Computed values

Compound & Space group & Method & Remark & Enthalpy of mixing ΔH$_{mix}$ from the I4/mmm end members Cs$_{2}$RuF$_{2}$Br$_{4}$ and Cs$_{2}$RuF$_{2}$I$_{4}$ [meV/atom] \\
\hline
RuCs$_{2}$F$_{2}$IBr$_{3}$ & Fmm2 & PBEsol & doubtful: the cell and its end members may not have kept one structure & 4.188 \\
RuCs$_{2}$F$_{2}$I$_{2}$Br$_{2}$ & Fmmm & r²SCAN & doubtful: the cell and its end members may not have kept one structure & 0.439 \\